Within PBEsol on HSE06 geometries, the Mg-H pair (Mg_Ga–H_i) in zincblende GaAs (q = -1, S = 1/2, approximate Cs symmetry) (remark: this charge is never the stable one; not fully relaxed) is found to have a net unpaired spin on all arsenic atoms combined of 0.39 electrons, a net unpaired spin on all gallium atoms combined of 0.41 electrons, a net unpaired spin on all hydrogen atoms combined of 0.17 electrons and a net unpaired spin on all magnesium atoms combined of 0.02 electrons.